Pd2Si [P-62m], B trapped at a vacancy of Si, the lowest of the inequivalent Si sites, B next to 9 Pd | r²SCAN | minimum B-Pd distance 2.31 Å | d(B–V_Si) with the vacancy at the nearest ideal Si site 0.00 Å